DFT results

* As3Ga5InSb3 (P3m1): DFT-HSE06 calculated band gap 0.22 eV
* CuSi2Ta (P4/nmm): MS-B86bl formation energy -0.32 eV/atom
* GeO8Si2Sn (Immm): DFT (LDA) calculated band gap 2.73 eV
* Hf2NZn (Cmcm): PET-OMat-S (machine-learned potential) (remark: without LO-TO splitting) highest zone-center phonon frequency 546 cm-1
* KCl3 (R-3m): DFT-r2SCAN formation energy -1.15 eV/atom
* B4C4CdMg (P2/m): DFT-HSE06 calculated band gap 1.40 eV
* CdHgMg2Se4 (Pm): SevenNet-0 (machine-learned potential) shear modulus (Hill average) 9.05 GPa, Young's modulus (Hill average) 23.87 GPa, Poisson's ratio (Hill average) 0.319, longitudinal speed of sound in a polycrystal 2.694 km/s, transverse speed of sound in a polycrystal 1.390 km/s, elastic Debye temperature 149.1 K
* Ag2Au2Sr (I4/mmm): sX-LDA calculated band gap 0.00 eV
* Hf3O8Zr (P-4m2), -2.25% biaxial (100) strain at constant perpendicular cell length: DFT-PBEsol mean distance to the nearest neighbour 2.059 Å, shortest distance from Hf to its first shell of neighbours 2.051 Å, longest distance from Hf to its first shell of neighbours 2.071 Å
* La2Sb2Si3Sn (Fmmm): DFT-HSE06 formation energy -0.29 eV/atom
* LuNi2Si2 (I4/mmm), -2% uniaxial strain along [100]: DFT-r2SCAN volume 14.1 Å³/atom
* CuO7P2Zn (P1): SevenNet-l3i5 (machine-learned potential) (remark: without LO-TO splitting) highest zone-center phonon frequency 1082 cm-1